First-principles data

- a free-standing (110) film of 8 cation layers cut from cubic (fluorite, Fm-3m) CeO2, with 2 HCl taken up on each face per 42 Å² cell: r²SCAN+rVV10 (remark: not checked against measurements; sensitive to the arrangement of H) mean cation Bader charge in cation layer 1 (counted from the face with the higher vacuum level) 2.35 e, mean cation Bader charge in cation layer 2 (counted from the face with the higher vacuum level) 2.38 e, mean cation Bader charge in cation layer 3 (counted from the face with the higher vacuum level) 2.39 e, mean cation Bader charge in cation layer 4 (counted from the face with the higher vacuum level) 2.38 e, mean cation Bader charge in cation layer 5 (counted from the face with the higher vacuum level) 2.38 e, mean cation Bader charge in cation layer 6 (counted from the face with the higher vacuum level) 2.39 e